Simulation summary

| crystal | symmetry | functional | effective electron mass in the c direction [m_0] | electron effective mass along the b axis [m_0] |
|---|---|---|---|---|
| C<sub>8</sub>H<sub>8</sub>O<sub>4</sub>W | Aea2, no. 41 | r²SCAN+rVV10 | 0.98 | 4.5 |